Computed values

| crystal | space group | functional | calculated least direct gap [eV] |
|---|---|---|---|
| thallium cadmium chloride (TlCdCl₃) | #63 | HSE06 | 4.64 |
| cubic Na3SbSe4 | I-43m | HSE06 | 1.93 |
| CsBi₂F₇ | #65 | r2SCAN | 4.21 |
| vacancy-ordered double perovskite cesium tellurium chloride | #225 | HSE06 | 3.52 |